Calculated properties

Al(dmap)(CH3)2 adsorbed on Cu(111), dmap: 1-dimethylamino-2-propoxide; detailed balance with unit sticking on optB88-vdW//rev-vdW-DF2 (remark: the same calculation in rev-vdW-DF2 missed its lab check on binding energies); log10 k_des (s⁻¹) at 200 °C: 6.4; log10 k_des (s⁻¹) at 300 °C: 8.3; log10 k_des (s⁻¹) at 400 °C: 9.7
clean Ru(0001), (cyclopentadienyl)tris(dimethylamido)hafnium adsorbed on a full inhibitor layer of butanal (bound by butanal → C4H7O* + ½ H2; 3.8 per nm²), less one molecule per cell,, A = 1.57 nm² per cell; transition-state theory on optB88-vdW//r²SCAN+rVV10 (remark: not checked against measurements; the inhibitors move aside, over an unknown barrier; with estimated vibrations); Arrhenius E_des for intact molecular desorption at 250 °C: 1.03 eV; base-10 logarithm of the rate constant for desorption of the intact molecule in s⁻¹ at 150 °C: 6.8; base-10 logarithm of the rate constant for desorption of the intact molecule in s⁻¹ at 250 °C: 9.2; base-10 logarithm of the rate constant for desorption of the intact molecule in s⁻¹ at 350 °C: 10.8
the aqueous reaction HF + Ge(OH)3(NHGeH3) → GeH3(NH2) + GeF(OH)3, undissociated molecules at 1 mol/L in pure water, no explicit solvent; ωB97M-V/SMD//B3LYP-D4 (remark: checked against only a few measurements; the continuum hydrates HF too weakly); reaction free energy at 25 °C: -36.4 kJ/mol; ΔE_elec of reaction: -31.1 kJ/mol
Ne–Rb pair (neutral atoms, isolated), lowest-energy state found, ratio of the interatomic potential to the unscreened nuclear repulsion; scalar-relativistic r²SCAN (remark: not checked against measurements); screening function χ at an internuclear separation of 1.1 Å: 0.00960; screening function χ at an internuclear separation of 1.2 Å: 0.00740; screening function χ at an internuclear separation of 1.3 Å: 0.00571; screening function χ at an internuclear separation of 1.4 Å: 0.00435; screening function χ at an internuclear separation of 1.5 Å: 0.00326; screening function χ at an internuclear separation of 1.6 Å: 0.00241
scandium trialuminide (Al3Sc) [Pm-3m], L12 structure, in shear on (111) along [11-2], other stresses relaxed; r2SCAN; E_strain at shear strain γ = 21%: 117.5 meV atom⁻¹; E_strain at shear strain γ = 22.8%: 130.8 meV atom⁻¹; E_strain at shear strain γ = 24.5%: 143.7 meV atom⁻¹
adsorbed O atom on PF3-precovered Ir(111), PF3 precoverage 2.9 × 10¹⁴ cm⁻², in-plane cell area 1.03 nm²; r²SCAN+rVV10//rev-vdW-DF2 (remark: the same calculation in rev-vdW-DF2 missed its lab check on clean surfaces); ΔE_form (ref. H2O(g) and H2(g)): 0.51 eV; ΔE_ads relative to the clean surface (positive = weaker adsorption): 0.08 eV
gas-phase ion-pair formation e⁻ + InMe2(GeH3) → InMe2⁺ + GeH3⁻ + e⁻; CCSD(T)//ωB97X-D3(BJ) (remark: not checked against measurements); reaction threshold energy from thermochemistry at 0 K: 6.89 eV
gas-phase dissociative ionization e⁻ + InCl2(dmae) → InCl(dmae)⁺ + Cl + 2 e⁻, dmae: 2-dimethylaminoethoxo; ωB97M-V//ωB97X-D3(BJ) (remark: not checked against measurements); reaction threshold energy from thermochemistry at 0 K: 10.60 eV
amorphous In-Ga mixed oxide with a molar In-to-Ga ratio of 1:1, O atom (bonded to 1 In and 2 Ga at 1.84 to 2.18 Å), pristine, quenched model 1; r²SCAN with semicore states (remark: such values missed their lab check; a learned potential made the glass); nuclear quadrupole coupling constant C_Q of ¹⁷O: 5.47 MHz
a-SiO2 (4.1 OH/nm²), O atom (in CO2; bonded to C, and to Si of the surface; accepting an H bond from O) of reacted CO2 (inserted into a surface Si-O bond), adsorbate coverage of 0.69 per nm²; PBEsol ΔSCF on r²SCAN+rVV10 geometries (remark: not checked against measurements; one small patch, and a learned potential made the glass; the surface is metastable, as it has a lower form; other products may be lower); ΔBE(O 1s) vs. O bonded to C in CO2(g): -1.95 eV
hydroxylated (-111) surface of monoclinic ZrO2, with 4.5 bridging OH groups per nm², reaction O-H* + MoCl5 → O-MoCl4* + HCl, A = 1.33 nm² per cell; rev-vdW-DF2//r²SCAN+rVV10 (remark: not checked against measurements); E(adsorbed products) − E(separated reactants): -2.85 eV; E(separated products) − E(separated reactants): -2.30 eV; desorption energy E_des of the gas-phase product: 0.55 eV
bare InN(10-10) surface, reaction Sc (adatom) + In (top layer) → Sc (top layer) + In (adatom) (incorporation of an adatom), A = 1.61 nm² per surface cell; rev-vdW-DF2//r²SCAN+rVV10 (remark: not checked against measurements); ΔE of incorporation (negative = energetically favorable): -1.71 eV